With HSE06 ΔSCF on r2SCAN geometries, we obtain for a nearest-neighbor Ga_Si–P_Ge pair in zinc blende Si0.5Ge0.5 (an ordered alloy, charge 0, atom: Ge with 3 Si at 2.38 to 2.40 Å and 1 Ga at 2.42 Å, 2.4 Å from the defect) (remark: such values missed their lab check; one k-point can split like atoms by about 0.3 eV) a binding-energy shift of the Ge 2p photoemission peak from its position in the defect-free material of -0.33 eV.
With HSE06 ΔSCF on r2SCAN geometries, we obtain for Bi on Ge's site next to interstitial F in diamond-cubic Ge (Fd-3m) (at the measured lattice, charge 0, atom: Ge with 1 F at 1.94 Å, 3 Ge at 2.45 Å and 1 Bi at 2.80 Å, 1.9 Å from the defect) (remark: such values missed their lab check; one k-point can split like atoms by about 0.3 eV) a binding-energy shift of the Ge 2p photoemission peak from its position in the defect-free material of 0.24 eV.
With r2SCAN ΔSCF, we obtain for Ge on Y's site next to N on O's site in cubic Y2O3 (Ia-3) (charge -2, on the Y site with 6 O at 2.28 Å, atom: Ge with 1 N at 1.86 Å and 2 O at 2.23 to 2.40 Å, part of the defect) (remark: such values missed their lab check) a ΔEB(Ge 2p) relative to Ge_Y (q = +1) of -2.71 eV, an initial-state component of the Ge 2p XPS chemical shift, referenced to germanium substituting for yttrium in the +1 charge state of -2.35 eV and a core-hole screening contribution to the Ge 2p binding-energy shift with respect to substitutional Ge_Y with charge +1 of -0.36 eV.
With r2SCAN ΔSCF, we obtain for N on O's site next to N on O's site in alpha-quartz GeO2 (P3121) (charge 0, atom: Ge with 3 O at 1.75 to 1.77 Å and 1 N at 1.85 Å, 1.9 Å from the defect) (remark: such values missed their lab check) a binding-energy shift of the Ge 2p photoemission peak from its position in the defect-free material of -0.01 eV, an initial-state component of the germanium 2p XPS chemical shift, referenced to the defect-free host of 0.19 eV and a ΔEB(Ge 2p) due to final-state effects (vs. the pristine host) of -0.20 eV.